Computed values

Task: estimate the ωB97X-D3(BJ) result for the gas-phase ligand exchange Nb(N(CH3)2)5 + Al(CH3)3 → Nb(N(CH3)2)4(CH3) + Al(N(CH3)2)(CH3)2.
Answer: Nb–N bond distance (reacting bond, first reactant) 2.03 angstrom, Nb-N Mayer BO (reacting bond, reactant 1) 0.93, first reactant's Hirshfeld charge on niobium 0.85 e, length of the reacting Al–C bond in the second reactant 1.96 angstrom, Al-C Mayer BO (reacting bond, reactant 2) 1.05 and Hirshfeld charge on Al in the second reactant 0.59 e

Task: estimate the ωB97X-D3(BJ) result for the transition state of the gas-phase protolysis Nb(N(CH3)2)5 + N2H4 → Nb(N(CH3)2)4(NH2NH) + HN(CH3)2 (singlet path).
Answer: length of the breaking Nb–N bond 2.30 angstrom, Mayer bond order of the breaking Nb–N bond 0.47, length of the breaking H–N bond 1.29 angstrom, Mayer bond order of the breaking H–N bond 0.47, r_Nb–N (forming bond) 2.32 angstrom and Mayer bond order of the incipient Nb···N bond 0.60